Computed values

Hg3Tm [P6_3/mmc] | DFT (r2SCAN) | EFG tensor eigenvalue Vzz for Hg: 13.7 ×10²¹ V/m² | electric field gradient asymmetry η at the mercury nucleus: 0.94 | magnitude of e²qQ/h at the Hg site: 128 MHz | highest nuclear quadrupole resonance frequency of mercury: 72.9 MHz
Hg2AgTl2Br8 [C2/m] | r2SCAN+rVV10 | EFG tensor eigenvalue Vzz for Ag: 3.49 ×10²¹ V/m² | electric field gradient asymmetry η at the silver nucleus: 0.25 | EFG tensor eigenvalue Vzz for Hg: -49.1 ×10²¹ V/m² | electric field gradient asymmetry η at the mercury nucleus: 0.21